Computed values

## 3R-InSe, Pd at an interstitial site
DD-RSH-CAM results
remark: a lower state may be missing; this method missed its lab check on levels
emission width at 300 K (electron capture at charge +1): 0.21 eV